Task: estimate the a mean-field microkinetic model on rev-vdW-DF2 (worse than guessing on published processes) result for thermal ALD of PtSi on Si-terminated PtSi(011) (axes b < a < c) from Pt(acac)2, then SiH4, then H2 (doses: 10 Pa for 2 s then 100 Pa for 10 s then 100 Pa for 10 s, with 5 s purges, acac: acetylacetonate) (remark: this model missed its lab check; the model has no sink for the precursor's carbon, so any that stays limits growth; saturation is unsure, as dense layers rebuild the surface; no growth of PtSi, with solid SiO2 favoured; that may be false, as this functional puts deposition too far uphill; not yet steady).
Answer: net GPC (Pt, 200 °C) 0.00 atoms/nm² and net GPC (Si, 200 °C) 0.00 atoms/nm²